{"formula": "YScNi₄Ga₂", "sg": "No. 187", "xc": "SOGGA", "average volume per atom [Å³/atom]": 14.8}
{"formula": "RbAsS2", "sg": "Cc", "xc": "TPSS", "m_e* [m_0]": 1.54}
{"formula": "MgLa₂SnO₆", "sg": "No. 148", "case": "under uniaxial strain of +2.4% in the [0001] direction, other dimensions fixed", "xc": "PET-OMAD-S+D3(BJ) (machine-learned potential)", "lowest ω_opt(Γ) (< 0 if imaginary) [1/cm]": 41.43}
{"formula": "Ca3S2BrCl", "sg": "Cm", "xc": "HSE06 hybrid DFT", "Debye temperature derived from elastic moduli [K]": 299.8}